Task: estimate the r²SCAN+rVV10 result for SiGe3N4O2 [P1].
Answer: CBM effective mass 0.37 mₑ

Q: What does GFN1-xTB (tight binding) give for TaW3SSe7 [P3m1] (uniaxial [11-20] strain of -1.5%)?
A: The average DOS within approximately ±0.4 eV of the Fermi level is 0.324 states/eV per atom, the ΔE vs. the undeformed cell is 1.781 meV/atom and the stress along the uniaxial loading direction (positive for tension) is -2.161 GPa.